Computed values

Calculations on the reaction O-H* + O-AlMe2* → (O)2AlMe* + CH4 (later ligand exchange; following O-H* + AlMe3 → O-AlMe2* + CH4; the grafted Al is bonded to two O and one OH of the surface) on hydroxylated monoclinic HfO2(001), with 7.6 bridging OH per nm² (1.06 nm² cell) with HSE06-D3(BJ)//r²SCAN+rVV10 (remark: r2SCAN+rVV10 missed its lab check on barriers; other bonds change too) yield an activation barrier for the reverse reaction, starting from the adsorbed products of 1.84 eV.
Calculations on an ordered monolayer of the thiol C11H25NS (R-SH → RS* + ½ H2, R = 11-aminoundecyl) on bare Ir(111) surface (packing density 4.49 molecules/nm², 2 per supercell) with optB88-vdW on rev-vdW-DF2 geometries (remark: not checked against measurements; noisy by about 0.05 eV) yield a bare-substrate work function of 5.77 eV.
Calculations on an added O atom (bonded to 1 H at 0.96 Å and 1 Si at 1.63 Å with an angle of 115°; 4.0 Å into the amorphous Si4O5N2 from the interface) at a Si dangling bond (backed by two N and one O) with added OH (charge 0; 4.2 Å into the amorphous Si4O5N2 from the interface) in a stack of Si4O5N2/Si(001) with r²SCAN ΔSCF on HSE06 geometries (remark: atoms' shifts narrowly missed their lab check; one small model of the interface) yield an O 1s binding energy shift relative to the average inside the defect-free amorphous Si4O5N2 of -0.04 eV.
With HSE06 ΔSCF on r²SCAN+rVV10 geometries, we obtain for an F atom (bonded to Mo; F-Mo 1.84 Å; one of 2 alike) of intact adsorbed MoF6 on (001)-oriented anatase TiO2 after surface hydroxylation (4.7 × 10¹⁴ terminal OH groups/cm²) (adsorbed at an areal density of 0.78/nm²) (remark: not checked against measurements; the real surface's full reconstruction is left out; at best metastable, as a reacted form is lower; less sure, as electrons probably drifted into a level that the hole pulls down) a F 1s XPS chemical shift referenced to the F atom bonded to Mo in the free MoF6 molecule of -2.60 eV.
With transition-state theory on RPBE, we obtain for a lone Sb adatom at a square-microfaceted A step on Co(0001) (remark: the same calculation in r2SCAN+rVV10 missed its lab check on barriers; the prefactor is assumed, and may be tenfold off) a push-out rate per path for descending the step at 25 °C of 340000 s⁻¹, a push-out rate per path for descending the step at 100 °C of 7.1e+06 s⁻¹, a push-out rate per path for descending the step at 250 °C of 2.2e+08 s⁻¹ and a push-out rate per path for descending the step at 400 °C of 1.5e+09 s⁻¹.
With optB88-vdW//rev-vdW-DF2, we obtain for the Ni(PF3)* → Ni* + PF3* step on aluminum-terminated NiAl(100) (remark: the same calculation in rev-vdW-DF2 missed its lab check; only an estimate, as no saddle converged) a barrier height from the adsorbed reactant to the transition state of 1.13 eV.
With optB88-vdW//rev-vdW-DF2, we obtain for the reaction SiHN(CH2CH(CH3)(O))(CH3)2* → dmap* + SiH* on Ni(111) (dmap: 1-dimethylamino-2-propoxide) (remark: the same calculation in rev-vdW-DF2 missed its lab check) a barrier height from the adsorbed reactant to the transition state of 0.24 eV.
Calculations on the reaction Si2H6(g) → SiH3* + SiH3* (dissociative adsorption) at the two atoms of one dimer (bare As and bare As) on clean AlAs(001) with the β form of the centred (4×4) reconstruction (middle dimer in the block, 1.28 nm² in-plane cell) with r²SCAN+rVV10 yield a Si-As distance at the transition state (a bond that the reaction forms, shorter of two) of 2.46 Å, a Si-As distance at the transition state (a bond that the reaction forms, longer of two) of 2.88 Å, a Si-Si distance at the transition state (a bond that the reaction breaks) of 2.82 Å and a lower bound on the magnitude of the TS imaginary frequency of 242 cm^-1.
Calculations on the transition state of the gas-phase abstraction Ti(N(CH3)2)2Cl2 + NH2 → Ti(CH3NCH2)(N(CH3)2)Cl2 + NH3 (doublet pathway) with ωB97X-D3(BJ) yield a magnitude of the imaginary wavenumber of 1438 cm^-1, an internuclear distance R(Ti–N) of the additional bond between the two reactant fragments of 2.29 Å, a Ti–N Mayer BO (additional inter-reactant bond) of 0.37, a sum of Hirshfeld atomic charges Σq over the fragment from reactant 1 of -0.08 e and an excess of spin-up over spin-down electrons on the first reactant's atoms of 0.46.
With HSE06 ΔSCF, we obtain for an O atom (bonded to 2 Si at 1.62 to 1.68 Å with an angle of 118°; 3.1 Å from the defect's centre; 4.0 Å into the amorphous SiO2 from the interface at the Si face (0001) of 4H-SiC) at interstitial H (charge +1; 1.4 Å into the amorphous SiO2 from the interface at the Si face (0001) of 4H-SiC) in a stack of nitrided 4H-SiC/SiO2 stack with (0001) and (000-1) interfaces (remark: atoms' shifts narrowly missed their lab check; one small model of the interface) an O 1s binding energy shift relative to the average inside the defect-free amorphous SiO2 of 0.79 eV.
Calculations on Zn on Y's site in cubic Y2O3 [Ia-3] (charge 0, spin 1/2, on the Y site with 6 O at a mean 2.28 Å, about C1 symmetry, nucleus: Y with 6 O at 2.25 to 2.29 Å, 2.26 Å from the atom with the most spin) with hybrid DFT (HSE06) (remark: a lower, rearranged state exists; the isotropic part lacks core polarization) yield a ⁸⁹Y HFC principal value (smallest in magnitude) of 7.88 MHz, an intermediate-magnitude principal value of the ⁸⁹Y hyperfine tensor of 8.17 MHz and a ⁸⁹Y hyperfine A-tensor eigenvalue of largest magnitude of 8.54 MHz.
With HSE06 ΔSCF, we obtain for an O atom (bonded to 4 Al at 1.86 to 1.95 Å; 5.0 Å from the defect's centre; 5.2 Å into the amorphous Al2O3 from the interface) at an O vacancy (charge +2; 1.9 Å into the amorphous Al2O3 from the interface) in a stack of bixbyite In2O3(001) capped with amorphous Al2O3 (remark: atoms' shifts narrowly missed their lab check; one small model of the interface; includes a wider rearrangement of the stack; includes this model's interface dipole) a core-level O 1s binding-energy shift (relative to the mean line inside the bixbyite In2O3 without the defect) of 2.18 eV.
Calculations on one Ne atom on free-standing monolayer h-BN with a 16-atom hole (four rings, fused as in pyrene) whose 10 rim atoms each carry one H (inequivalent top and bottom sides of the relaxed defect, top assigned to one of them by convention) with RPBE-D3(0) on r²SCAN+rVV10 geometries (remark: r2SCAN+rVV10 missed its lab check on the few such cases measured) yield an adsorption energy (in its physisorption well on the way in from above, negative if bound) of -0.067 eV.
With r²SCAN+rVV10//rev-vdW-DF2, we obtain for the reaction cyclo[C(CH3)N(CH3)SiN(CH3)]* → SiN(C(CH3)(NCH3))(CH3)* on Ni/Si-terminated NiSi(010) (axes b < a < c) (remark: not checked against measurements) a reaction energy relative to isolated adsorbed species, without coadsorbate interactions of -0.55 eV.
With DFT (r2SCAN), we obtain for a Ga atom (bonded to 4 O at 1.81 to 1.89 Å) (the higher in coupling of 2 such) in amorphous gallium-zinc oxide (1:1 Ga:Zn) (quenched sample no. 5, free of defects) (remark: such values missed their lab check; a learned potential made the glass) a C_Q (e²qQ/h) of ⁷¹Ga of 11.2 MHz and an EFG asymmetry parameter η of 0.77.
Calculations on an O atom (bonded to 3 In at 2.04 to 2.10 Å) in amorphous InGaZnO_x (In/Ga/Zn molar ratio 3/2/1) (quenched sample no. 3, free of defects) with DFT (r2SCAN) (remark: such values missed their lab check; a learned potential made the glass) yield a C_Q (e²qQ/h) of ¹⁷O of 5.51 MHz and an EFG asymmetry parameter η of 0.55.